Simulation summary

[ωB97M-V/SMD//B3LYP-D4 with no outer waters] aqueous [Pd(NH₃)₂(OH)(H₂O)]⁺ ion, square planar, singlet: intrinsic atomic orbital charge on Pd = 0.92 e, mean intrinsic atomic orbital charge per ammonia ligand = 0.28 e, intrinsic atomic orbital charge on the hydroxide ligand = -0.65 e, intrinsic atomic orbital charge on the water ligand = 0.16 e, intrinsic atomic orbital charge on the most positive H = 0.443 e
[ωB97M-V/SMD//B3LYP-D4 with no outer waters] aqueous [Pd(C₅H₇O₂)(H₂O)₂]⁺ ion, square planar, singlet, ligand bound by 2 carbonyl O; ligand, in any protonation state: acetylacetonate (remark: a structure keeps a stray imaginary mode): intrinsic atomic orbital charge on Pd = 1.02 e, intrinsic atomic orbital charge on the acetylacetonate ligand = -0.36 e, mean intrinsic atomic orbital charge per water ligand = 0.17 e, intrinsic atomic orbital charge on the most positive H = 0.448 e
[ωB97M-V/SMD//B3LYP-D4 with no outer waters] aqueous [Pd(NH₂OH)(OH)(H₂O)₂]⁺ ion, square planar, singlet, ligand bound by 1 amine N, protonated at O on N; ligand, in any protonation state: hydroxylamine: intrinsic atomic orbital charge on Pd = 0.95 e, intrinsic atomic orbital charge on the NH2OH ligand = 0.22 e, intrinsic atomic orbital charge on the hydroxide ligand = -0.51 e, mean intrinsic atomic orbital charge per water ligand = 0.17 e, intrinsic atomic orbital charge on the most positive H = 0.447 e
[ωB97M-V/SMD//B3LYP-D4 with no outer waters] Pd(C₂H₈N₂)(H₂O)₂²⁺ (aq), square planar, singlet, ligand bound by 2 amine N; ligand, in any protonation state: ethylenediamine: intrinsic atomic orbital charge on Pd = 0.93 e, intrinsic atomic orbital charge on the ethylenediamine ligand = 0.72 e, mean intrinsic atomic orbital charge per water ligand = 0.18 e, intrinsic atomic orbital charge on the most positive H = 0.449 e
[ωB97M-V/SMD//B3LYP-D4 with no outer waters] Pd(NH₃)₃(H₂O)²⁺ (aq), square planar, singlet: intrinsic atomic orbital charge on Pd = 0.92 e, mean intrinsic atomic orbital charge per ammonia ligand = 0.30 e, intrinsic atomic orbital charge on the water ligand = 0.18 e, intrinsic atomic orbital charge on the most positive H = 0.447 e